Calculated properties

According to r2SCAN + spin-orbit coupling, Lu3Os (Pnma, orthorhombic) (geometry optimized at the r²SCAN level, axis convention c < a < b) has a ballistic-limit conductance per cross-sectional area, current crossing the (111) plane of 0.187 ×10¹⁵ S/m².
At the hybrid DFT (HSE06) level, Mg3TiNi2 (Fd-3m, cubic) (after r2SCAN structural relaxation) shows a ballistic-limit conductance per cross-sectional area, current crossing the (001) plane of 0.318 ×10¹⁵ S/m², a ballistic-limit conductance per cross-sectional area, current crossing the (110) plane of 0.323 ×10¹⁵ S/m² and a ballistic-limit conductance per cross-sectional area, current crossing the (111) plane of 0.333 ×10¹⁵ S/m².
According to hybrid DFT (HSE06), LuRu3B2 (P6/mmm) (remark: not checked against measurements; the lattice has imaginary phonons at 295 K in one or more functionals; this method has a lower state, which isn't used) has a ballistic-limit conductance per cross-sectional area, current crossing the (0001) plane of 0.892 ×10¹⁵ S/m², a ballistic-limit conductance per cross-sectional area, current crossing the (10-10) plane of 0.624 ×10¹⁵ S/m², a ballistic-limit conductance per cross-sectional area, current crossing the (11-20) plane of 0.636 ×10¹⁵ S/m², a ballistic-limit conductance per cross-sectional area, current crossing the (10-11) plane of 0.817 ×10¹⁵ S/m² and a ballistic conductance per area, mean over all planes of 0.725 ×10¹⁵ S/m².
According to r2SCAN + spin-orbit coupling, YSi2 (P6/mmm) (r2SCAN structure) (remark: the lattice has imaginary phonons at 295 K in one or more functionals) has a ballistic-limit conductance per cross-sectional area, current crossing the (0001) plane of 0.678 ×10¹⁵ S/m², a ballistic-limit conductance per cross-sectional area, current crossing the (10-10) plane of 1.03 ×10¹⁵ S/m², a ballistic-limit conductance per cross-sectional area, current crossing the (11-20) plane of 1.05 ×10¹⁵ S/m² and a ballistic-limit conductance per cross-sectional area, current crossing the (10-11) plane of 0.907 ×10¹⁵ S/m².
At the r2SCAN + spin-orbit coupling level, Mo3S3Br (R-3) (r2SCAN structure) shows a ballistic-limit conductance per cross-sectional area, current crossing the (0001) plane of 0.169 ×10¹⁵ S/m², a ballistic-limit conductance per cross-sectional area, current crossing the (10-10) plane of 0.191 ×10¹⁵ S/m², a ballistic-limit conductance per cross-sectional area, current crossing the (11-20) plane of 0.193 ×10¹⁵ S/m² and a ballistic-limit conductance per cross-sectional area, current crossing the (10-11) plane of 0.186 ×10¹⁵ S/m².
According to DFT-PBEsol, W3NiB3 (Cmcm) (r2SCAN structure, axes a < b < c) has a ballistic-limit conductance per cross-sectional area, current crossing the (001) plane of 0.479 ×10¹⁵ S/m², a ballistic-limit conductance per cross-sectional area, current crossing the (100) plane of 0.483 ×10¹⁵ S/m², a ballistic-limit conductance per cross-sectional area, current crossing the (010) plane of 0.535 ×10¹⁵ S/m², a ballistic-limit conductance per cross-sectional area, current crossing the (110) plane of 0.494 ×10¹⁵ S/m², a ballistic-limit conductance per cross-sectional area, current crossing the (101) plane of 0.484 ×10¹⁵ S/m² and a ballistic-limit conductance per cross-sectional area, current crossing the (011) plane of 0.539 ×10¹⁵ S/m².
At the DFT-PBEsol level, LaAu2Si2 (I4/mmm, tetragonal) (after r2SCAN structural relaxation) shows a ballistic-limit conductance per cross-sectional area, current crossing the (001) plane of 0.441 ×10¹⁵ S/m², a ballistic-limit conductance per cross-sectional area, current crossing the (100) plane of 0.429 ×10¹⁵ S/m², a ballistic-limit conductance per cross-sectional area, current crossing the (110) plane of 0.423 ×10¹⁵ S/m², a ballistic-limit conductance per cross-sectional area, current crossing the (101) plane of 0.434 ×10¹⁵ S/m² and a ballistic-limit conductance per cross-sectional area, current crossing the (111) plane of 0.428 ×10¹⁵ S/m².
At the LAK level, Sr3Al2Sn2 (Immm) (r2SCAN structure, axes a < b < c) shows a ballistic-limit conductance per cross-sectional area, current crossing the (001) plane of 0.0528 ×10¹⁵ S/m², a ballistic-limit conductance per cross-sectional area, current crossing the (100) plane of 0.206 ×10¹⁵ S/m², a ballistic-limit conductance per cross-sectional area, current crossing the (010) plane of 0.183 ×10¹⁵ S/m², a ballistic-limit conductance per cross-sectional area, current crossing the (110) plane of 0.201 ×10¹⁵ S/m², a ballistic-limit conductance per cross-sectional area, current crossing the (101) plane of 0.202 ×10¹⁵ S/m² and a ballistic-limit conductance per cross-sectional area, current crossing the (011) plane of 0.178 ×10¹⁵ S/m².
According to hybrid DFT (HSE06), Y3Pd2Si3 (Cmcm, orthorhombic) (r2SCAN-optimized geometry with lattice parameters a < b < c) has a ballistic-limit conductance per cross-sectional area, current crossing the (111) plane of 0.255 ×10¹⁵ S/m².
According to RPBE, Mg2Cu (Fddd, orthorhombic) (a < b < c) (remark: not checked against measurements) has a ballistic-limit conductance per cross-sectional area, current crossing the (111) plane of 0.586 ×10¹⁵ S/m² and a ballistic conductance per area, mean over all planes of 0.562 ×10¹⁵ S/m².
At the DFT (r2SCAN) level, Lu3Ir2Ge3 (Cmcm, orthorhombic) (r2SCAN-optimized geometry with lattice parameters a < b < c) shows a ballistic-limit conductance per cross-sectional area, current crossing the (001) plane of 0.260 ×10¹⁵ S/m², a ballistic-limit conductance per cross-sectional area, current crossing the (100) plane of 0.378 ×10¹⁵ S/m², a ballistic-limit conductance per cross-sectional area, current crossing the (010) plane of 0.245 ×10¹⁵ S/m², a ballistic-limit conductance per cross-sectional area, current crossing the (110) plane of 0.367 ×10¹⁵ S/m², a ballistic-limit conductance per cross-sectional area, current crossing the (101) plane of 0.374 ×10¹⁵ S/m² and a ballistic-limit conductance per cross-sectional area, current crossing the (011) plane of 0.246 ×10¹⁵ S/m².
At the LAK level, Hf2Si (I4/mcm, tetragonal) (remark: not checked against measurements) shows a ballistic-limit conductance per cross-sectional area, current crossing the (001) plane of 0.486 ×10¹⁵ S/m², a ballistic-limit conductance per cross-sectional area, current crossing the (100) plane of 0.261 ×10¹⁵ S/m², a ballistic-limit conductance per cross-sectional area, current crossing the (110) plane of 0.254 ×10¹⁵ S/m², a ballistic-limit conductance per cross-sectional area, current crossing the (101) plane of 0.429 ×10¹⁵ S/m², a ballistic-limit conductance per cross-sectional area, current crossing the (111) plane of 0.391 ×10¹⁵ S/m² and a ballistic conductance per area, mean over all planes of 0.354 ×10¹⁵ S/m².
At the r2SCAN (VASP) level, NiAs-type IrSn (P6_3/mmc, hexagonal) (remark: not checked against measurements) shows a ballistic-limit conductance per cross-sectional area, current crossing the (0001) plane of 0.603 ×10¹⁵ S/m², a ballistic-limit conductance per cross-sectional area, current crossing the (10-10) plane of 0.722 ×10¹⁵ S/m², a ballistic-limit conductance per cross-sectional area, current crossing the (11-20) plane of 0.711 ×10¹⁵ S/m², a ballistic-limit conductance per cross-sectional area, current crossing the (10-11) plane of 0.675 ×10¹⁵ S/m² and a ballistic conductance per area, mean over all planes of 0.667 ×10¹⁵ S/m².
According to DFT (r2SCAN), Nb5Ga13 (Cmmm, orthorhombic) (geometry optimized at the r²SCAN level, axis convention c < a < b) has a ballistic-limit conductance per cross-sectional area, current crossing the (001) plane of 0.326 ×10¹⁵ S/m², a ballistic-limit conductance per cross-sectional area, current crossing the (100) plane of 0.274 ×10¹⁵ S/m², a ballistic-limit conductance per cross-sectional area, current crossing the (010) plane of 0.175 ×10¹⁵ S/m², a ballistic-limit conductance per cross-sectional area, current crossing the (110) plane of 0.273 ×10¹⁵ S/m², a ballistic-limit conductance per cross-sectional area, current crossing the (101) plane of 0.291 ×10¹⁵ S/m² and a ballistic-limit conductance per cross-sectional area, current crossing the (011) plane of 0.325 ×10¹⁵ S/m².
According to DFT (r2SCAN), Hf3Ir5B2 (P4/mbm, tetragonal) (after r2SCAN structural relaxation) has a ballistic-limit conductance per cross-sectional area, current crossing the (001) plane of 0.914 ×10¹⁵ S/m², a ballistic-limit conductance per cross-sectional area, current crossing the (100) plane of 0.0742 ×10¹⁵ S/m², a ballistic-limit conductance per cross-sectional area, current crossing the (110) plane of 0.0724 ×10¹⁵ S/m², a ballistic-limit conductance per cross-sectional area, current crossing the (101) plane of 0.859 ×10¹⁵ S/m² and a ballistic-limit conductance per cross-sectional area, current crossing the (111) plane of 0.812 ×10¹⁵ S/m².
According to r2SCAN + spin-orbit coupling, Nb5B6 (Cmmm, orthorhombic) (at the r2SCAN equilibrium geometry, lattice constants ordered a < c < b) has a ballistic-limit conductance per cross-sectional area, current crossing the (001) plane of 0.562 ×10¹⁵ S/m², a ballistic-limit conductance per cross-sectional area, current crossing the (100) plane of 0.621 ×10¹⁵ S/m², a ballistic-limit conductance per cross-sectional area, current crossing the (010) plane of 0.575 ×10¹⁵ S/m², a ballistic-limit conductance per cross-sectional area, current crossing the (110) plane of 0.622 ×10¹⁵ S/m², a ballistic-limit conductance per cross-sectional area, current crossing the (101) plane of 0.580 ×10¹⁵ S/m² and a ballistic-limit conductance per cross-sectional area, current crossing the (011) plane of 0.562 ×10¹⁵ S/m².